{"formula": "bare Rh(111)", "case": "band of the antisymmetric C-H stretch of CH3 bonded to C (mixed with the symmetric C-H stretch of CH2 bonded to C and Rh; the 2nd highest in wavenumber of 3 such; one mode per cell) at the reacting site after the step ZnEt2 → ZnEt* + Et*, 1.0 nm² cell", "xc": "rev-vdW-DF2", "remark": "the product may have lower forms", "mean length of the stretching bonds [Å]": 1.110}
{"formula": "the gas-phase abstraction Al(CH3CH(CH3)O)(CH3)2 + H → Al(CH3CH(CH2)O)(CH3)2 + H2", "xc": "PBE0-D3(BJ)//ωB97X-D3(BJ)", "remark": "the same calculation in ωB97M-V missed its lab check on activation energies", "activation enthalpy at 298 K (from separated reactants, doublet path) [kJ/mol]": 19.6}
{"formula": "V_As near the interface of coherently strained Al₀.₂₅Ga₀.₇₅As on GaAs(001)", "case": "6.4 Å into the GaAs from interface 1, at a site bonded to 4 Ga", "xc": "HSE", "remark": "one site in one model; the defect moves or rebonds away from this site; not converged with the cell's size; this method missed its lab check; includes rebonding", "mass-weighted displacement ΔQ between the charge states (-1/-3) [amu^½ Å]": 21.6}
{"formula": "IrSi", "sg": "Pnma", "case": "Ta migration by the vacancy mechanism, on Ir's site, paired with a vacancy of Ir, axes b < a < c", "xc": "r²SCAN", "remark": "not checked against measurements; an upper bound; activation energies built on it missed their lab check", "migration barrier (along [010]) [eV]": 3.31, "upper bound on the migration barrier (within the (100) plane) [eV]": 3.55, "upper bound on the migration barrier (in all three dimensions) [eV]": 3.66, "top of the highest hop in which the guest moves (above the lowest guest-vacancy pair) [eV]": 3.02}
{"formula": "Si–N bond cleavage by aqueous H₂F₃⁻ in the silicon nitride cluster model Si(NH₂)F₂-NHSiH₃", "case": "3 further explicit waters, etchant at 1 mol/L, associative path", "xc": "r2SCAN-D4/SMD//B3LYP-D4", "remark": "this method missed its lab check", "Gibbs energy of the third intermediate relative to the separated reactants (adduct, 25 °C) [kJ/mol]": -41.6, "Gibbs energy of the fourth transition state relative to the separated reactants (3 H transfers, 25 °C) [kJ/mol]": -35.2, "Gibbs energy of the fourth intermediate relative to the separated reactants (adduct, 25 °C) [kJ/mol]": -80.6, "Gibbs energy of the fifth transition state relative to the separated reactants (Si-N breaks, 25 °C) [kJ/mol]": -57.8, "Gibbs energy of the product complex relative to the separated reactants (25 °C) [kJ/mol]": -107.0}
{"formula": "aminated monoclinic HfO2(001), with 3.8 bridging NH2 and 3.8 bridging OH per nm²", "case": "reaction N-H* + SiH3(NiPr2) → N-SiH3* + HNiPr2 (first ligand exchange), 1.06 nm² cell", "xc": "r2SCAN+rVV10", "zero-point correction to the activation barrier (from the adsorbed state) [eV]": -0.06, "zero-point correction to the transition-state energy (relative to the separated reactants) [eV]": -0.05, "zero-point correction to the adsorption energy before reaction [eV]": 0.01, "zero-point correction to the reaction energy (from the separated reactants to the separated products) [eV]": 0.03}
{"formula": "amorphous Ga-Zn oxide (Ga:Zn = 1:5)", "case": "O atom (bonded to 4 Zn; 3.57 Å from the defect) at an O vacancy (charge +2; the missing O was bonded to 2 Ga and 1 Zn; nearest metals Ga at 2.1 Å, Zn at 2.6 Å, Zn at 3.0 Å, Ga at 3.3 Å and Zn at 3.4 Å)", "xc": "LAK on r2SCAN geometries", "remark": "such values missed their lab check; a learned potential made the glass", "quadrupole coupling C_Q of ¹⁷O [MHz]": -1.28}
{"formula": "SiC", "sg": "P63mc", "case": "Ta on Si's site at the C core of the basal 30° Shockley partial, 4H polytype, Burgers vector 1/3⟨1-100⟩, line along ⟨11-20⟩, glide plane (0001), core structure: glide set, with its core atoms paired along the line, one defect per 12.3 Å of line", "xc": "HSE06 on r2SCAN geometries", "remark": "not checked against measurements", "most stable charge state (at the core, Fermi level at mid-gap) [e]": 1, "most stable charge state (in the bulk, Fermi level at mid-gap) [e]": 1, "transition level above the bulk valence band (+1/0, at the core) [eV]": 1.72, "transition level above the bulk valence band (0/-1, at the core) [eV]": 1.80, "transition level above the bulk valence band (+1/0, in the bulk) [eV]": 2.51, "transition level above the bulk valence band (0/-1, in the bulk) [eV]": 3.13}
{"formula": "otherwise hydrogen-covered silicon (001)-(2×1) surface with SB steps in the nonrebonded configuration", "case": "reaction BH2* + H* → BH* + H2(g) (elimination from an adsorbed fragment; the group's H leaves with the other site's H) at two neighbouring atoms of a step's edge (Si-BH2 and Si-H), 4.73 nm² cell", "xc": "RPBE//r2SCAN+rVV10", "remark": "not checked against measurements; a spin crossing wasn't calculated; other bonds change too; the path's product lies well above the lowest", "reverse barrier (from the adsorbed products) [eV]": 0.20}
{"formula": "V_O with added S near the a-La₂O₃/a-SiO₂ interface", "case": "0.5 Å into the amorphous La2O3 from interface 1", "xc": "HSE", "remark": "one site in one model; its depth differs with its charge", "net spin moment (charge state -2) [μB]": 0.00, "length of the S atom's shortest bond, to La (charge state -2) [Å]": 2.857, "intrinsic atomic orbital (IAO) charge of the S atom (charge state -2) [e]": -0.62}
{"formula": "C interstitial near the SiO₂/4H-SiC(11̄00) interface", "case": "5.7 Å into the amorphous SiO2 from interface 1, bonded to 1 O + 1 Si at charge +2, bonded to 1 O + 2 Si at charge -2, Fermi level at the VBM of 4H-SiC, against graphite", "xc": "HISS", "remark": "one site in one model; includes a wider rearrangement of the stack; its depth differs with its charge; not checked against measurements", "formation energy (charge +2) [eV]": 2.91}
{"formula": "stibnite Sb₂S₃", "case": "Fᵢ", "xc": "r2SCAN+rVV10 with HSE06 band edges", "remark": "a lower state may be missing", "transition level above valence band (+1/-1) [eV]": 0.52, "transition level below conduction band (+1/-1) [eV]": 1.31}
{"formula": "bare TiN(100)", "case": "surface Ti atom (bonded to 5 N, and to C of the adsorbate; 0.1 Å above the adsorbate-free surface's top heavy atom) beside intact adsorbed HCHO, coverage 0.86 per nm²", "xc": "r2SCAN ΔSCF on r2SCAN+rVV10 geometries", "remark": "its lab check passed, but had no case like this", "core-level Ti 2p3/2 binding-energy shift (relative to the substrate's own line) [eV]": 0.30, "initial-state part of the Ti 2p3/2 shift (relative to the substrate's own line) [eV]": 0.25, "final-state (screening) part of the Ti 2p3/2 shift (relative to the substrate's own line) [eV]": 0.05}
{"formula": "RuTi intermetallic", "sg": "Pm3̄m", "case": "Ta diffusing by the vacancy mechanism, on Ti's site, paired with a vacancy of Ti, rich limits set by the pure elements or spontaneous vacancies, ignoring other compounds", "xc": "r²SCAN", "remark": "this method missed its lab check; diffusion in real samples may be far faster", "activation energy of diffusion with equilibrium vacancies (Ru-rich) [eV]": 5.40, "activation energy of diffusion with equilibrium vacancies (Ti-rich) [eV]": 7.10}
{"formula": "amorphous InZnO_x (In/Zn = 1/3)", "case": "O atom (of a hydroxyl; neighbours Zn at 1.99 Å (which has 4 O), Zn at 1.99 Å (4 O), Zn at 1.99 Å (4 O); H at 1.033 Å; 1.03 Å from the defect) at interstitial H (charge +1; as a hydroxyl; nearest metals Zn at 2.4 Å, Zn at 2.4 Å, Zn at 2.5 Å, Zn at 2.5 Å and In at 3.0 Å)", "xc": "LAK with a full core hole on r2SCAN geometries", "remark": "such values missed their lab check; a learned potential made the glass; includes a lasting rearrangement of the glass", "shift of the onset of the O K-edge absorption (relative to the same atom without the defect) [eV]": 1.41, "shift of the centroid of the O K-edge absorption (relative to the same atom without the defect) [eV]": 1.32}
{"formula": "Ti–O bond cleavage in Ti(OH)₂F-OTi(OH)₃ (a cluster model of TiO₂) by OH⁻ in aqueous solution", "case": "3 further explicit waters, etchant at 1 mol/L, hydrolysis", "xc": "LC-ωPBE-D3(BJ)/SMD//B3LYP-D4", "remark": "this method missed its lab check; the metal has fewer neighbors than in many solids, so may react far more easily than its film; the metal may hold too few waters; ωB97M-V's barriers on metals are below measured ones; forms with a further bridge, which can be much lower, were left out", "Gibbs energy barrier at 25 °C (largest rise from the reactants or any minimum reached first) [kJ/mol]": 35.6, "log10 of the Eyring rate per bond in s⁻¹ (25 °C, 1 mol/L of etchant)": 6.6}
{"formula": "the aqueous cleavage of the Al-N bond of AlF2(H2O)-NHAl(OH)2(H2O) (a cluster model of AlN) by HCl", "case": "3 further explicit waters, etchant at 1 mol/L, its parts already together, a path on which the metal first binds the new group", "xc": "ωB97M-V/SMD//B3LYP-D4", "remark": "this method missed its lab check; includes the metal's uptake of water; the metal may hold too few waters; forms with a further bridge, which can be much lower, were left out", "Gibbs energy of the reactant complex relative to the separated reactants (25 °C) [kJ/mol]": -45.4, "Gibbs energy of the first transition state relative to the separated reactants (Al-Cl forms and H transfer, 25 °C) [kJ/mol]": -10.1, "Gibbs energy of the intermediate relative to the separated reactants (with the bond whole and a new group other than water on the metal, 25 °C) [kJ/mol]": -33.1, "Gibbs energy of the second transition state relative to the separated reactants (Al-N breaks, 25 °C) [kJ/mol]": 28.0, "Gibbs energy of the product complex relative to the separated reactants (25 °C) [kJ/mol]": -82.6}
{"formula": "w-AlN:Y with Y at 33.3% of cation sites", "case": "(0001) film at +1% biaxial strain, one quasi-random Al32Y16N48 cell, uniform polarization reversal through the layered hexagonal structure", "xc": "GGA-PBEsol", "remark": "the same calculation in r2SCAN+rVV10 missed its lab check; real films switch at far lower fields", "intrinsic coercive field from the path's steepest slope (forward) [MV/cm]": 23.1, "intrinsic coercive field from the path's steepest slope (backward) [MV/cm]": 23.3}
{"formula": "Si-C bond rupture in the Si(OH)₃-CF₃ model cluster by acid hydrolysis with H₃O⁺(aq), representing a pristine or plasma-processed low-k film", "case": "3 further explicit waters, etchant at 1 mol/L, associative path", "xc": "PBE0-D3(BJ)/SMD//B3LYP-D4", "remark": "this method missed its lab check; probably too high, as the hydronium must stay beside the bond", "Gibbs energy of the reactant complex relative to the separated reactants (25 °C) [kJ/mol]": 25.2, "Gibbs energy of the first transition state relative to the separated reactants (Si-O forms and H transfer, 25 °C) [kJ/mol]": 104.3, "Gibbs energy of the intermediate relative to the separated reactants (adduct, 25 °C) [kJ/mol]": 87.7, "Gibbs energy of the second transition state relative to the separated reactants (Si-C breaks and 2 H transfers, 25 °C) [kJ/mol]": 153.5, "Gibbs energy of the product complex relative to the separated reactants (25 °C) [kJ/mol]": -71.0}
{"formula": "gas-phase abstraction Sc(Me-amd)3 + CH3 → Sc(CH3NC(CH3)NCH2)(Me-amd)2 + CH4", "case": "Me-amd: N,N'-dimethylacetamidinate", "xc": "PW6B95-D3(BJ)//ωB97X-D3(BJ)", "remark": "the same calculation in ωB97M-V missed its lab check on activation energies", "activation enthalpy at 298 K (from separated reactants, doublet path) [kJ/mol]": 11.0}
{"formula": "NbN", "sg": "P-6m2", "case": "Sc migration by the vacancy mechanism, on Nb's site, paired with a vacancy of Nb", "xc": "optB86b-vdW on r2SCAN geometries", "remark": "not checked against measurements", "solute-vacancy binding energy (positive if they attract) [eV]": 0.48}
{"formula": "Ru(0001) with 0.25 ML of O in hcp hollows, (2×2)", "case": "band of the antisymmetric Ti-N stretch of N bonded to two C and Ti (mixed with the rock of CH3 bonded to N; one mode per cell) at the reacting site after the step Ti(NMe2)4 → Ti(NMe2)3* + NMe2*, 1.0 nm² cell", "xc": "r2SCAN+rVV10", "remark": "the product may have lower forms", "mean length of the stretching bonds [Å]": 1.932, "Cartesian force constant between the bond's two atoms (along the bond) [eV/Å²]": 13.2, "share of the named motion in the band [%]": 49}
{"formula": "CdF₂ surface with (111) orientation", "case": "reaction Cd* + 2 F* + 2 SiI4(g) → Cd vacancy + CdI2(g) + 2 SiFI3(g) at a top Cd atom (originally bonded to 7 F), 1.50 nm² cell", "xc": "HSE06-D3(BJ)//r2SCAN+rVV10", "remark": "r2SCAN+rVV10 missed its lab check on which materials etch", "overall reaction energy per atom removed [eV]": 0.70}
{"formula": "(101) surface of α-cristobalite SiO₂ bearing 2.4 trimethylsiloxy and 2.4 OH groups per square nanometer", "case": "S atom (in COS; bonded to C) of reacted COS (turned into C2H3OS (with CH3 from the slab, on Si)), coverage 0.61 per nm²", "xc": "r2SCAN ΔSCF on r2SCAN+rVV10 geometries", "remark": "its lab check passed, but had no case like this; one of several forms of this termination; other products may be lower", "core-level S 2p3/2 binding energy (from the vacuum level of the adsorbate-free surface, calibrated to one measured line) [eV]": 167.14}
{"formula": "GaN(10-10), with one NH2 on each top Ga and one H on each top N", "case": "gain peak (mostly the symmetric N-H stretch of weakly hydrogen-bonded NH2 bonded to Ga and Hf) in the infrared difference spectrum (after less before, reacting groups only, field normal to the surface, 20 cm-1 line width) of the step N-H* + HfCl4 → N-HfCl3* + HCl, 1.0 nm² cell", "xc": "r2SCAN+rVV10", "remark": "the product may have lower forms", "harmonic wavenumber [cm-1]": 3395}
{"formula": "the transition state of the gas-phase silylation SiBr4 + SiHCl3 → SiBr3SiCl3 + HBr", "case": "singlet path", "xc": "ωB97X-D3(BJ)", "Si-Br distance (breaking bond) [Å]": 2.69, "Si-Br Mayer bond order (breaking bond)": 0.56, "H-Si distance (breaking bond) [Å]": 1.76, "H-Si Mayer bond order (breaking bond)": 0.32, "Si-Si distance (forming bond) [Å]": 2.67, "Si-Si Mayer bond order (forming bond)": 0.48}
{"formula": "w-AlN", "case": "Hf_Al–S_N complex, charge +1, spin 1/2, about Cs symmetry, nucleus: S with 3 Al at 2.21 Å and 1 Hf at 2.41 Å, part of the defect, 2.41 Å from the atom with the most spin", "xc": "DD-PBE0 on HSE06 geometries", "quadrupole coupling eQVzz/h of ³³S [MHz]": 1.99, "net spin on the atom (in its Voronoi cell) [electrons]": 0.079}
{"formula": "added Ir atom in a-CaMgSi₂O₆", "case": "charge +1, mean over cells", "xc": "r²SCAN", "remark": "a learned potential made the glass", "Bader charge of Ir (at the transition state of migration) [e]": 0.36, "net spin moment (at the transition state of migration) [μB]": 0.0, "distance from Ir to its nearest atom (at the transition state of migration) [Å]": 1.98, "strain energy of the glass (at the transition state of migration) [eV]": 3.12}
{"formula": "first transition state in the aqueous cleavage of the Si-O bond of Si(C6H5)(OH)2-OSiH3 (a cluster model of a low-k film or a silane's monolayer) by HF with H3O⁺", "case": "3 further explicit waters, etchant at 1 mol/L, its parts already together, associative path; at this point: Si-F forms and 2 H transfers", "xc": "B3LYP-D4/C-PCM", "Si-O distance (bond to the leaving group) [Å]": 1.640, "magnitude of the imaginary frequency [cm-1]": 164, "Si-F distance (forming bond) [Å]": 2.131, "angle between the forming bond and the bond to the leaving group [degrees]": 83}
{"formula": "RuF5 adsorbed on Ru/Si-terminated CsCl-type RuSi(110) precovered with 10.3 H per nm²", "case": "0.97 nm² cell", "xc": "r2SCAN+rVV10//rev-vdW-DF2", "remark": "the same calculation in rev-vdW-DF2 missed its lab check on clean surfaces; the layer rearranges into a higher form than its reference, and a lower one may exist; it may split as it lands; an adsorbed state may be short-lived", "change in adsorption energy from the clean surface (positive if weaker) [eV]": -0.10}
{"formula": "CoCl₂* → CoCl* + Cl* on Al/Co-terminated CoAl(110) with 5.5 preadsorbed C₂H₅ per nm²", "case": "0.91 nm² cell", "xc": "optB88-vdW//rev-vdW-DF2", "remark": "this method puts whole depositions too far uphill; the layer rearranges into a higher form than its reference, and a lower one may exist; the program warned about an electronic state; the search may have missed a lower arrangement of the layer", "reaction energy (each species adsorbed separately) [eV]": -1.08}
{"formula": "reaction MoCp(CO)2(NO)* → MoCp(CO)2* + NO* on Mo(110) precovered with 9.1 CO per nm²", "case": "1.75 nm² cell", "xc": "harmonic transition-state theory on rev-vdW-DF2", "remark": "this method missed its lab check on clean surfaces' barriers; an adsorbed state may be short-lived; the barrier may be too high, as the path starts above the reactants' lowest state; the saddle has no imaginary mode on a rigid slab; a lower path, on which other bonds change too, may exist; may be too fast, as any rise to the separated fragments isn't counted", "log10 of the forward rate constant in s⁻¹ (200 °C)": -4.2, "log10 of the forward rate constant in s⁻¹ (300 °C)": -1.1, "log10 of the forward rate constant in s⁻¹ (400 °C)": 1.1}